Computed values

The (11-1) surface of ZrNb5C4 [C2/m] was studied in r2SCAN, where its work function equals 3.35 eV. Within r2SCAN, NaVTeO6 [P-31c] is found to have a magnetic moment of 0.00 μB/atom.